First-principles data

| crystal | system | theory | closest Cl···W contact, Cl of the molecule to W of the surface [Å] | closest Hf···W contact, Hf of the molecule to W of the surface [Å] | Hf height of the precursor above the pristine layer's top heavy atom [Å] | Bader net charge of the adsorbate [e] |
|---|---|---|---|---|---|---|
| clean W(110) | HfCl4 adsorbed on a full inhibitor layer of bis(dimethylamino)dimethylsilane (bound by SiMe2(NMe2)2 → SiC4H12N* + C2H6N*; 1.3 per nm²), less one molecule per cell,, in-plane cell area 1.48 nm² | r²SCAN+rVV10 | 2.53 | 2.80 | -1.2 | -0.76 |